Simulation summary

crystal, case, functional, remark, Be effective coordination number, mean bond distance of Be to its bonded neighbours [angstrom], Hf effective coordination number, mean bond distance of Hf to its bonded neighbours [angstrom], Zr effective coordination number, mean bond distance of Zr to its bonded neighbours [angstrom]
Be-doped monoclinic Hf0.5Zr0.5O2 (P21/c) with Be on 3.12% of cation sites and charge-compensating vacancies on 1.56% of O sites, "ε_xx = ε_yy = -2% referred to the polar phase's (111) plane, this phase's own lowest-energy orientation, one SQS realization, Zr16Hf15BeO63", r²SCAN+rVV10, the monoclinic phase is strongly distorted, 3.0, 1.575, 6.3, 2.112, 6.3, 2.125